Calculations on Mg4CdHgO6 (P2/m, monoclinic) with PET-OMat-S (machine-learned potential) (remark: without LO-TO splitting) yield a highest Γ-point phonon frequency of 542 cm^-1.

Calculations on TiRh (Pm-3m, cubic) (cell parameters taken from FeRh) with PET-OMat-S (machine-learned potential) (remark: without LO-TO splitting) yield a highest Γ-point phonon frequency of 252 cm^-1.

With PET-OMat-S (machine-learned potential), we obtain for ordered Sn0.25Si0.25Ge0.5 (P-4m2, tetragonal) (remark: without LO-TO splitting) a highest Γ-point phonon frequency of 349 cm^-1.

With PBE+D3(BJ), we obtain for InOBr (Pmmn) (+1.5% uniaxial strain along [010]) (remark: without LO-TO splitting) a highest Γ-point phonon frequency of 576 cm^-1.